crystal  symmetry  system  theory  volume [A^3/atom]
MgHgZn2Te4  P-4m2  -  HISS  31
CaIn2Te4  I-4  -  DFT-PBEsol  35
Mg2KInS4  I-42m  -  DFT-r2SCAN  25
Ag2CuAsSe4  I-4  -  HSEsol  24
AuS  C2/m  -0.75% biaxial strain in the (100) plane  rev-vdW-DF2  22
CaZn  Cmcm  -  DFT-r2SCAN  26
B2CTe  I-42d  -  DFT-r2SCAN  12
Cu2HgSnSe2Te2  Fmm2  +0.5% uniaxial strain along [010]  DFT-PBEsol  27